First-principles data

Compound	Symmetry	Case	Theory	Result
tetragonal Ba$_{2}$TiSnO$_{6}$	P4/mmm, No. 123	biaxial ε$_{∥}$ = -0.5%, (001) plane	rigid-ion Morse (force field)	ΔE vs. the undeformed cell 0.545 meV per atom; mean biaxial stress (tension positive) -1.307 GPa
AuTe2I	Pmma, orthorhombic	ε_biax = -1.5% in the (010) plane	DFT (r2SCAN)	ΔE vs. the undeformed cell 2.864 meV per atom; mean biaxial stress (tension positive) -0.932 GPa
trigonal Cu$_{2}$SSe	P3m1, No. 156	biaxial ε$_{∥}$ = -1.5%, (0001) plane	SevenNet-0 (machine-learned potential)	ΔE vs. the undeformed cell 3.290 meV per atom; mean biaxial stress (tension positive) -1.638 GPa
tetradymite-type Sb$_{2}$SeTe$_{2}$	-	biaxial ε$_{∥}$ = +3%, (0001) plane	MACE-MPA-0+D3(BJ) (machine-learned potential)	ΔE vs. the undeformed cell 8.407 meV per atom; mean biaxial stress (tension positive) 1.487 GPa
Cs2LaYZn2Te6	C2/m	+2% axial strain along [001] at fixed cross-section	PET-OMat-S (machine-learned potential)	ΔE vs. the undeformed cell 2.249 meV per atom; uniaxial stress (tension positive) 0.901 GPa
Cd4SSeTe2	R3m	ε_biax = +1.5% in the (0001) plane	Stillinger-Weber (force field)	ΔE vs. the undeformed cell 3.900 meV per atom; mean biaxial stress (tension positive) 1.390 GPa
half-Heusler ZrPdSn	-	biaxial ε$_{∥}$ = +0.75%, (111) plane	DFT-PBEsol	ΔE vs. the undeformed cell 1.706 meV per atom; mean biaxial stress (tension positive) 1.789 GPa
tetragonal NaBiS$_{2}$	I4$_{1}$/amd, No. 141	biaxial ε$_{∥}$ = +1%, (001) plane	PET-OMat-S (machine-learned potential)	ΔE vs. the undeformed cell 2.074 meV per atom; mean biaxial stress (tension positive) 1.340 GPa